Computed values

N2O adsorbed on O-precovered Mo(110) with 10.7 O atoms per nm² (surface cell area 1.12 nm²) was studied in RPBE//rev-vdW-DF2 (remark: the same calculation in rev-vdW-DF2 missed its lab check on clean surfaces; the layer rearranges into a higher form than its reference, and a lower one may exist; an adsorbed state may be short-lived; it may split as it lands; the layer has a lower arrangement that the search missed), where its adsorption energy (negative if bound) equals -0.51 eV. Ru(Me-amd)2(CO)2 adsorbed on Ru(10-15) precovered with 11.8 H per nm² (1.69 nm² cell, Me-amd: N,N'-dimethylacetamidinate) was studied in optB88-vdW//rev-vdW-DF2 (remark: the same calculation in rev-vdW-DF2 missed its lab check on clean surfaces; an adsorbed state may be short-lived), where its adsorption energy (negative if bound) equals -3.87 eV and its change in adsorption energy from the clean surface (positive if weaker) equals 1.67 eV.